Simulation summary

According to BLYP, rock salt ScP (Fm-3m) has an electronic density of states near the Fermi level (within about 0.2 eV) of 0.121 states/eV per atom.
According to WC, face-centered cubic Pd(001) (slab thickness = 3.9 Å) has an electronic density of states near the Fermi level (within about 0.2 eV) of 2.069 states/eV per atom.
According to DFT-r2SCAN, the (100) surface of Ag2CuSb (Pmn21) (9.2 Å film) has an electronic density of states near the Fermi level (within about 0.2 eV) of 0.148 states/eV per atom.
At the DFT (LDA) level, a sheet of NbSeTe (P-3m1) (N = 5 layers) shows an electronic density of states near the Fermi level (within about 0.2 eV) of 1.013 states/eV per atom.
At the DFT-PBE level, GaZn2Ni3(110) (P4/mmm) (slab thickness = 5.9 Å) shows an electronic density of states near the Fermi level (within about 0.2 eV) of 0.566 states/eV per atom.
According to vdW-DF2, Hf3S2Se2Te2 (C2/m) has an electronic density of states near the Fermi level (within about 0.2 eV) of 0.154 states/eV per atom.
According to DFT (LDA), HfTiCN(110) (P4/mmm) (slab thickness = 9.0 Å) has an electronic density of states near the Fermi level (within about 0.2 eV) of 0.255 states/eV per atom.
According to DFT-PBE, a (100) film of SnGa (roughly 11 Å in thickness, outermost Sn sites occupied by Ge) has an electronic density of states near the Fermi level (within about 0.2 eV) of 0.488 states/eV per atom.
According to DFT-PBE, a (11-20)-oriented surface of moncheite (PtTe2) (slab thickness = 10.1 Å) (remark: doubtful) has an electronic density of states near the Fermi level (within about 0.2 eV) of 0.414 states/eV per atom.
According to DFT (LDA), a sheet of TaBiSe4 (P2/m) (N = 2 layers) (remark: doubtful) has an electronic density of states near the Fermi level (within about 0.2 eV) of 0.140 states/eV per atom.
According to DFT-PBEsol, ZnSiS3 (R3m) has an electronic density of states near the Fermi level (within about 0.2 eV) of 0.234 states/eV per atom.
At the DFT-PBE level, the (11-20) surface of SnCdTe2 (R-3m) (8.6 Å film) shows an electronic density of states near the Fermi level (within about 0.2 eV) of 0.122 states/eV per atom.
According to DFT-PBEsol, Pt2LaSi2 (P4/nmm) has an electronic density of states near the Fermi level (within about 0.2 eV) of 0.527 states/eV per atom.
At the PBE+D4 level, Bi3Se4 (R-3m) shows an electronic density of states near the Fermi level (within about 0.2 eV) of 0.390 states/eV per atom.
According to DFT-r2SCAN, the (111) surface of VIr3 (Pm-3m) (4.4 Å film) has an electronic density of states near the Fermi level (within about 0.2 eV) of 1.187 states/eV per atom.
At the DFT-r2SCAN level, fcc Au(111) (slab thickness = 7.1 Å) shows an electronic density of states near the Fermi level (within about 0.2 eV) of 0.294 states/eV per atom.